DFT results

r²SCAN predicts that MgTaO3 (P-3c1) has a net spin moment of 0.0 Bohr magnetons per atom.
r²SCAN gives yttrium orthoborate (YBO3) (Pnma, #62) a formation enthalpy of -2.9 eV/atom.
r²SCAN gives MnFe2S4 (I-4) a density of 3.28 g/cm³ and an atomisation energy per atom of 4.15 eV/atom.
HSE gives Ba3IrO6 (R-3) a maximum magnetic moment on an individual atom of 1.25 μ_B, a magnetic polarization J of 0.00 T and a magnetic energy difference ΔE = E_other − EFM (lowest-energy other order) of -19 meV per magnetic atom.
r2SCAN+DMFT at 600 K with U = 8.1 eV and a fixed double counting predicts that CaN12NaNi2Ti8 (C2/m, #12) (u: 8.1, double counting: fixed, bands: r2scan, kelvin: 600) has a magnetic-ion contribution to the states at the poorer edge of the DMFT gap (0 if there is no gap or a wide band sets it) of 0.00 %.
r2SCAN+D4 gives BrI2Sc2 (C2/m, #12) a net spin moment of 0.0 Bohr magnetons per atom.
a learned potential, on a structure that the potential relaxed and DFT didn't predicts that Ru3As2 (Pnma) has an equilibrium volume V0 from ML force field relaxation only (no DFT relaxation) of 14.46 Å3/atom, an E_f (MLIP energy and geometry, not DFT-relaxed) of -0.068 eV/atom and a MLIP energy above competing phases (MLIP-relaxed structure, no DFT relaxation) of 219 meV per atom.
r2SCAN+rVV10 predicts that RhAs4 (Ia-3d) has a calculated bandgap of 0.0 eV.